Calculated properties

- Fe2Al (I4_1/amd, #141): r2SCAN formation energy -0.2 eV/atom
- hexagonal Sb2Te (P-3m1), Co substituting for Sb (site 3 of 3), 1 in 24: r2SCAN+rVV10 density of states within about 0.4 eV of the Fermi level 0.268 states/eV per atom
- Mg3HfIn4 (C2/m, #12), Zn-on-In substitution, site fraction 1/16: HSE06 density of states within about 0.4 eV of the Fermi level 0.387 states/eV per atom
- NaPb4B3N6 (Im-3m): HSE06 formation energy 0.0 eV/atom
- Li2LaBiSe4 (P2/m, #10), neutral Li-site vacancy (site 2 of 2), 32-atom simulation cell: PBEsol mean outward shift of the defect site's first shell of neighbours 0.062 Å, largest shift of a host atom 0.162 Å
- NiCu2Al (I-4m2, #119): EAM (force field) shear modulus (Hill average) 21.94 GPa, Young's modulus (Hill average) 60.02 GPa, elastic constant C11 90.29 GPa, elastic constant C12 56.79 GPa, elastic constant C13 78.42 GPa, elastic constant C33 100.9 GPa
- Sc6S5 (C2/m), (110) surface, 10.3 Å film: HISS density of states within about 0.2 eV of the Fermi level 0.372 states/eV per atom
- (100)-oriented MoPt2 surface (Immm, #71), 9.6 Å thick film: HSE06 work function 4.6 eV